First-principles data

PET-MAD-S 1.6 (machine-learned potential) predicts that FrCs3Br4Cl4 (Amm2) has a formation energy of -1.64 eV/atom.
r2SCAN+D3(BJ) gives GeAsSe (No. 12) a calculated band gap of 0.68 eV.
HSE06 predicts that Ba2GeO4 (No. 139) (+1% uniaxial strain along [001]) has a calculated smallest direct gap of 4.558 eV, an energy relative to the unstrained cell of 0.530 meV/atom and a uniaxial stress, positive in tension of 1.125 GPa.
mBEEF gives Cd2Ni3Si (R-3m) (on the lattice of Mg2Ni3Si) a density of states within about 0.2 eV of the Fermi level of 0.371 states/eV per atom.
PBEsol predicts that RbTlIn2Cl4 (No. 10) (+3.6% biaxial strain in the (010) plane, other dimensions held) has a calculated smallest direct gap of 2.133 eV.
r2SCAN predicts that Cs2PdClBr3 (No. 38) has a formation energy of -1.54 eV/atom.
HISS predicts that ordered Al0.25In0.75N (No. 215) has a lowest optical phonon at the zone centre (negative if imaginary) of 135.2 cm⁻¹.
HSE06+D3(BJ) predicts that YZnPS (No. 166) has a formation energy of -1.41 eV/atom.
vdW-DF3-opt2 gives L12 ZrAl3 a lowest optical phonon at the zone centre (negative if imaginary) of 207.5 cm⁻¹.
PBEsol gives ordered Sn0.25Ge0.75O2 (No. 71) a volume of 10.1 Å³/atom.
r2SCAN gives NbAgCo4 (No. 216) a density of states within about 0.4 eV of the Fermi level of 0.972 states/eV per atom, a spin polarisation near the Fermi level of -49.28 % and a largest spin moment on one atom of 1.772 μB.
r2SCAN+rVV10 predicts that PbBrI (P21/m) (+2% biaxial strain in the (100) plane) has a lattice constant a of 7.233 Å, a lattice constant b of 4.573 Å, a lattice constant c of 7.907 Å, a density of 5.706 g/cm³, a mean distance to the nearest neighbour of 3.120 Å and a shortest distance from Pb to its first shell of neighbours of 3.064 Å.
r2SCAN predicts that WTa3Se4Te4 (No. 156) has a calculated band gap of 0.00 eV.
r2SCAN gives Ba3GeS4O (No. 160) a mean electronic relative permittivity of 4.339, a long-wavelength refractive index (mean over directions) of 2.083 and a birefringence (extraordinary less ordinary index) of -0.161.
PBEsol predicts that ordered CaCdSi0.75Ge0.25 (No. 107) has a transverse speed of sound in a polycrystal of 2.737 km/s and an elastic Debye temperature of 319.7 K.
PBEsol predicts that Ca2SnSe2S (No. 44) (+2.25% biaxial strain in the (001) plane) has an energy relative to the unstrained cell of 8.073 meV/atom and a mean in-plane stress, positive in tension of 2.228 GPa.